DFT results

1. otherwise H-terminated Si(111), reaction SiH3Cl(g) → SiH2Cl* + H* (dissociative adsorption) at two neighbouring top atoms (bare Si and bare Si), periodic surface cell, 1.15 nm²: rev-vdW-DF2//r2SCAN+rVV10 (remark: r2SCAN+rVV10 missed its lab check on barriers) activation energy from the adsorbed state -0.08 eV, ΔE_TS with reactants at infinite separation as reference -0.39 eV, backward reaction barrier 2.16 eV, effective energy barrier (largest climb from any state to any later state on the path) 0.00 eV
2. amorphous SiO2 with 4.1 OH per nm², reaction O-H* + (O)2AlCl* → (O)3Al* + HCl (later ligand exchange; following O-H* + AlCl3 → O-AlCl2* + HCl and then O-H* + O-AlCl2* → (O)2AlCl* + HCl; the grafted Al is bonded to two O and one OH of the surface), 1.45 nm² cell: r2SCAN+rVV10 (remark: this method missed its lab check on barriers; one patch of a glass that a learned potential made) activation energy 1.04 eV, reverse barrier from the adsorbed products 0.00 eV, ΔE‡_overall, largest rise from any state to a subsequent one, desorption step included 1.50 eV